Formula & Space group & System & Method & Remark & Result \\
\hline
VCrMnSi & F-43m & (110) surface, 8.0 Å film & r²SCAN & doubtful & D(E) averaged from about 0.2 eV below to about 0.2 eV above E$_{F}$ 0.535 states/eV per atom; spin polarisation near the Fermi level -22.95 %; max. atomic spin moment m$_{s}$ 3.001 μ_B \\
Mn2Ga2Ge & P-3m1 & (10-10) surface, 7.1 Å film & PBEsol & - & D(E) averaged from about 0.2 eV below to about 0.2 eV above E$_{F}$ 0.525 states/eV per atom; spin polarisation near the Fermi level 1.67 %; max. atomic spin moment m$_{s}$ 3.131 μ_B \\
TaW$_{2}$Mo & - & (010)-oriented slab, ca. 11 Å thick, in the ordered crystal's own setting, outermost Mo sites occupied by Ti & MS-PBEl & - & D(E) averaged from about 0.2 eV below to about 0.2 eV above E$_{F}$ 0.753 states/eV per atom \\
V(001) surface & Pm$\bar{3}$n, cubic & film thickness 6.5 Å & r²SCAN & - & D(E) averaged from about 0.2 eV below to about 0.2 eV above E$_{F}$ 1.470 states/eV per atom \\
Pd2AgCuIn & R3m & (11-20) surface, 4.3 Å film & rev-vdW-DF2 & - & D(E) averaged from about 0.2 eV below to about 0.2 eV above E$_{F}$ 0.673 states/eV per atom \\
Y$_{3}$Cu$_{2}$In$_{3}$(10$\bar{1}$0) surface & P$\bar{6}$2m, hexagonal & film thickness 12.9 Å & PBEsol & - & D(E) averaged from about 0.2 eV below to about 0.2 eV above E$_{F}$ 0.811 states/eV per atom \\
Hf3Pt2NiAl3 & P-62m & (10-10) surface, 12.2 Å film & LDA & doubtful & D(E) averaged from about 0.2 eV below to about 0.2 eV above E$_{F}$ 0.579 states/eV per atom \\
L12 TiIr$_{3}$(111) surface & - & film thickness 6.6 Å & r2SCAN+rVV10 & - & D(E) averaged from about 0.2 eV below to about 0.2 eV above E$_{F}$ 1.062 states/eV per atom \\
Sc2RuSn & P4/mmm & (110) surface, 4.5 Å film & r²SCAN & - & D(E) averaged from about 0.2 eV below to about 0.2 eV above E$_{F}$ 0.687 states/eV per atom \\
DyCuAl & P$\bar{6}$2m, hexagonal & - & PBEsol & - & D(E) averaged from about 0.2 eV below to about 0.2 eV above E$_{F}$ 2.868 states/eV per atom; spin polarisation near the Fermi level -78.57 %; max. atomic spin moment m$_{s}$ 4.739 μ_B \\
TiNb$_{2}$Mo$_{3}$(110) surface & P4/mmm, tetragonal & film thickness 6.7 Å & HSE06 & doubtful & D(E) averaged from about 0.2 eV below to about 0.2 eV above E$_{F}$ 0.711 states/eV per atom \\
YGa$_{3}$ & Pm$\bar{3}$m, cubic & - & PBEsol & - & D(E) averaged from about 0.2 eV below to about 0.2 eV above E$_{F}$ 0.403 states/eV per atom; ⟨v$_{F}$⟩ 7.597 10⁵ m/s \\
LaAl$_{2}$C$_{2}$(10$\bar{1}$1) surface & P$\bar{3}$m1, trigonal & film thickness 11.0 Å & PBEsol & - & D(E) averaged from about 0.2 eV below to about 0.2 eV above E$_{F}$ 0.261 states/eV per atom \\
Zr$_{2}$Co$_{2}$Al(010) surface & Immm, orthorhombic & film thickness 13.0 Å & PBEsol & - & D(E) averaged from about 0.2 eV below to about 0.2 eV above E$_{F}$ 0.867 states/eV per atom \\
Cu$_{2}$GeSeTe$_{2}$(100) surface & Imm2, orthorhombic & film thickness 6.4 Å & vdW-DF-C09 & doubtful & D(E) averaged from about 0.2 eV below to about 0.2 eV above E$_{F}$ 0.280 states/eV per atom \\
NbRh(110) surface & P2$_{1}$/m, monoclinic & film thickness 9.5 Å & GAM & - & D(E) averaged from about 0.2 eV below to about 0.2 eV above E$_{F}$ 1.027 states/eV per atom \\